DFT results

According to PBE+U, Y2CuO4 [I4/mmm] (remark: doubtful) has a near-Fermi-level density of states (DOS, window half-width ≈ 0.2 eV) of 0.094 states/eV per atom.